| Compound | System | Theory | Remark | Segregation energy from the tenth atomic layer to the second atomic layer (negative if favourable) [eV] | Segregation energy from the tenth atomic layer to the fourth atomic layer (negative if favourable) [eV] | Segregation energy from the tenth atomic layer to the sixth atomic layer (negative if favourable) [eV] | Segregation energy from the tenth atomic layer to the eighth atomic layer (negative if favourable) [eV] |
|---|---|---|---|---|---|---|---|
| H-covered, 2×2-reconstructed GaP(001) surface | neutral Si atom on Ga's site, one H atom per surface dimer, 1.18 nm² supercell | r2SCAN+rVV10 | this method missed its lab check | -0.31 | -0.37 | -0.05 | -0.08 |
| H-covered, 2×2-reconstructed InP(001) surface | neutral Al atom on In's site, one H atom per surface dimer, 1.39 nm² supercell | r2SCAN+rVV10 | this method missed its lab check | 0.12 | -0.20 | 0.00 | -0.06 |
| H-covered, 2×2-reconstructed GaP(001) surface | neutral Zn atom on Ga's site, one H atom per surface dimer, 1.18 nm² supercell | HSE06-D3(BJ)//r2SCAN+rVV10 | r2SCAN+rVV10 missed its lab check | -0.25 | -0.20 | 0.02 | -0.01 |
| H-covered GaP(001)-2×2 | neutral Al atom on Ga's site, one H on each dimer, 1.18 nm² cell | ωB97M-V//r2SCAN+rVV10 | r2SCAN+rVV10 missed its lab check | 0.03 | -0.02 | 0.00 | 0.00 |
| H-covered InP(001)-2×2 | neutral Mg atom on In's site, one H on each dimer, 1.39 nm² cell | RPBE//r2SCAN+rVV10 | r2SCAN+rVV10 missed its lab check; a carrier lies partly on the slab's underside | -0.27 | -0.29 | -0.08 | -0.04 |